{"compound": "NbO6RuSr2", "space_group": "C2/m", "system": "uniaxially strained by +1% along [010]", "method": "PBE", "net magnetic moment μ [μB/atom]": 0.10}
{"compound": "CeTi2Ga2Sb", "space_group": "P4mm", "method": "PBE", "net magnetic moment μ [μB/atom]": 0.14}
{"compound": "Br2Cr2OTe", "space_group": "Pmm2", "method": "PBE", "net magnetic moment μ [μB/atom]": 1.08}
{"compound": "TiCo", "space_group": "P4/nmm", "method": "LDA", "net magnetic moment μ [μB/atom]": 0.35}
{"compound": "O6Pb2RuSn", "space_group": "P4/mmm", "system": "at 15 GPa", "method": "PBE", "remark": "doubtful", "net magnetic moment μ [μB/atom]": 0.11}
{"compound": "Ba2O6RuTi", "space_group": "P4/mmm", "system": "(001) biaxial strain, ε = -0.5%", "method": "WC", "remark": "doubtful", "net magnetic moment μ [μB/atom]": 0.00}
{"compound": "O4TiV", "space_group": "Pc", "method": "LDA", "net magnetic moment μ [μB/atom]": 0.17}
{"compound": "cubic GaMn3", "space_group": "Fm-3m", "system": "(001) biaxial strain, ε = +0.5%", "experimental value": "GaMn3 (cubic D0_3, Fm-3m): saturation moment per atom = 0.133 μB (film, 300 K, on V-buffered MgO, possible atomic disorder)", "method": "PBE", "remark": "not the ground state", "net magnetic moment μ [μB/atom]": 0.98}
{"compound": "Ge2Li3MnZn2", "space_group": "P-3m1", "method": "PBE", "net magnetic moment μ [μB/atom]": 0.00}
{"compound": "rock-salt VO", "space_group": "Fm-3m", "system": "on the lattice of VN", "method": "LAK", "net magnetic moment μ [μB/atom]": 1.36}
{"compound": "AsCrPt", "space_group": "P-62m", "method": "r²SCAN", "net magnetic moment μ [μB/atom]": 1.09}
{"compound": "Na2O3S3V2", "space_group": "R3", "system": "using the Na2Ta2O3S3 cell parameters", "method": "PBEsol", "remark": "doubtful", "net magnetic moment μ [μB/atom]": 0.23}
{"compound": "Fe2O3 (iron sesquioxide)", "space_group": "R-3c", "experimental value": "Fe2O3 (γ): saturation moment per atom = 0.48 μB (0 K)", "method": "TPSS", "net magnetic moment μ [μB/atom]": 0.40}
{"compound": "B2Co3Lu", "space_group": "P6/mmm", "system": "using the ScCo3B2 cell parameters", "method": "LDA", "net magnetic moment μ [μB/atom]": 0.00}
{"compound": "V4Co3Ni5Sn4", "space_group": "P-43m", "method": "PBE", "net magnetic moment μ [μB/atom]": 0.02}
{"compound": "B4CoFeNi2", "space_group": "Pmm2", "system": "ordered, space group Pmm2, 60% unlike pairs", "method": "LDA (VWN)", "net magnetic moment μ [μB/atom]": 0.13}